| Crystal | Space group | System | Method | Remark | Result |
|---|---|---|---|---|---|
| cubic Sc2O3 | - | N_O–Zr_Sc complex, charge -2, on the Sc site with 6 O at 2.08 to 2.16 Å, atom: N with 3 Sc at 2.07 to 2.10 Å and 1 Zr at 2.10 Å, part of the defect | r2SCAN | - | ground-state partial charge on nitrogen from Bader analysis -1.73 e |
| amorphous Al2O3 with 7.2 OH per nm² | - | N atom (in NH; bonded to H, and to O of the surface; accepting an H bond from O) of reacted atomic N (turned into NH (with H from the slab, on O)), coverage 0.90 per nm² | r2SCAN on r2SCAN+rVV10 geometries | one small patch, and a learned potential made the glass; the surface is metastable, as it has a lower form; other products may be lower | initial-state Bader charge of N (no core hole) -0.36 e; ground-state local spin moment of N 0.49 μB |
| wurtzite AlN | P63mc | Zr on Al's site next to interstitial N, charge -2, atom: N with 5 Al at 1.94 to 2.05 Å, 1 Zr at 2.12 Å and 3 N at 2.28 to 2.31 Å, part of the defect | r2SCAN | - | ground-state partial charge on nitrogen from Bader analysis -2.24 e; Bader charge difference Δq of N (defective minus pristine crystal) 0.16 e |
| bare TiN(100) surface | - | N atom (bonded to 2 C and Hf) of intact adsorbed Hf(NEtMe)4, at a coverage of 0.56/nm² | r2SCAN on r2SCAN+rVV10 geometries | the hole is probably overscreened in this small cell; a charge-transfer final state, so the main line may lie higher | atoms-in-molecules (AIM) charge on N with the core vacancy present and its charge counted -1.19 e; ΔN_Bader of the adsorbate (core-hole state minus ground state, overestimates charge transfer) 0.62 |
| HfO2(001) (monoclinic, fluorinated, bridging F: 7.6 nm⁻²) | - | N atom (bonded to 3 F, and to Hf of the surface) of intact adsorbed NF3, at a coverage of 0.95/nm² | r2SCAN on r2SCAN+rVV10 geometries | one of several forms of this termination; the surface is metastable, as it has a lower form; at best metastable, as a reacted form is lower | initial-state Bader charge of N (no core hole) 0.85 e |
| c-BN | - | C_B–H_i complex, net charge -2 e | r2SCAN | - | mean Bader charge on 2 N atoms at 1.7 Å from the defect centre -1.93 e; Bader atomic charge at a single B site (distance to defect centre: 1.8 Å) 2.15 e; Bader atomic charge at a single N site (distance to defect centre: 1.9 Å) -2.22 e; Bader atomic charge at a single N site (distance to defect centre: 2.0 Å) -2.18 e; mean Bader charge on 5 B atoms at 2.6 Å from the defect centre 2.21 e; mean Bader charge on 3 B atoms at 2.7 Å from the defect centre 2.20 e |
| wurtzite GaN | - | F_N–Sc_Ga complex, net charge 0 e | r2SCAN | - | Bader atomic charge at a single N site (distance to defect centre: 3.0 Å) -1.59 e; Bader atomic charge at a single Ga site (distance to defect centre: 3.1 Å) 1.62 e; Bader atomic charge at a single Ga site (distance to defect centre: 3.2 Å) 1.60 e; mean Bader charge on 2 N atoms at 3.5 Å from the defect centre -1.60 e; Bader atomic charge at a single Ga site (distance to defect centre: 3.6 Å) 1.63 e; Bader atomic charge at a single N site (distance to defect centre: 3.6 Å) -1.61 e |
| β-Si3N4 (0001) surface without adsorbates | - | surface N atom (bonded to H and 2 Si; 0.3 Å below the adsorbate-free surface's top heavy atom) beside reacted Ta(NMe2)5 (split into C8H23N4Ta (on N and Si), H (on N) and C2H6N (on Si)), at a coverage of 0.67/nm² | r2SCAN on r2SCAN+rVV10 geometries | the surface is metastable, as it has a lower form; other products may be lower | initial-state Bader charge of N (no core hole) -1.96 e; atoms-in-molecules (AIM) charge on N with the core vacancy present and its charge counted -1.57 e |